Calculated properties

transition-state theory on rev-vdW-DF2//r2SCAN+rVV10 gives tetrakis(dimethylamido)hafnium adsorbed on a full inhibitor layer of ethanol (bound by EtOH → C2H5O* + H*; 5.1 per nm²) on bare C54-phase TiSi2(001) (1.57 nm² supercell, gas pressure 10 Pa) (remark: not checked against measurements; the slab has a lower form; with estimated vibrations) a common logarithm of the fraction of sites occupied by the intact molecule at equilibrium at 250 °C, disregarding reactions of -11.2.